First-principles data

Formula  Space group  Case  Theory  Result  experiment
monoclinic ScTaS4  P2/m  -  HISS+SOC  calculated min. direct gap 1.157 eV  -
tetragonal Ti4CoHg  P4/mmm  -  MACE-MPA-0 (machine-learned potential)  bulk modulus B 128 GPa  -
SnBi4S7  P-3m1  -  rev-vdW-DF2  calculated Eg 0.55 eV  -
hexagonal GdZnSi  P-6m2  -  WC  magnetic moment per atom 2.41 μ_B/atom  -
tetragonal FeRh4AgGa2  P4/mmm  -  GGA-PBEsol  heat of formation -0.31 eV atom⁻¹  -
tetragonal SrPtGa6  P4/mmm  -  r²SCAN  length of lattice vector a 4.388 angstrom; c 8.071 angstrom; density 7.493 g cm⁻³; mean nearest-neighbor separation 2.651 angstrom  -
Pd6BBi2  Fm-3m  -  HSE12s  calculated Eg 0.00 eV  -
orthorhombic NbPt6Zn  Amm2  -  GGA-PBEsol  volume per atom 15.0 Å^3/atom  -
KrF2  I4/mmm  at 4 GPa  r²SCAN+D3(BJ)  length of lattice vector a 3.819 angstrom; c 6.355 angstrom; density 4.364 g cm⁻³; mean nearest-neighbor separation 1.893 angstrom; minimum pair distance r_min around Kr sites 1.893 angstrom  KrF2 (tetragonal) at ambient pressure: density 3.24 g/cm³ (298 K)
monoclinic LaYRh2In4  C2/m  at p = 3 GPa  optB88-vdW  calculated Eg 0.00 eV  -
Sn4Cd2S3Te3  P3m1  -  GGA-PBEsol  DOS within ~0.4 eV of EF 0.158 states/eV per atom  -
rhombohedral CaYSe2  R-3m  -  AM05  DOS within ~0.2 eV of EF 0.355 states/eV per atom; average Fermi velocity 6.460 10⁵ m/s  -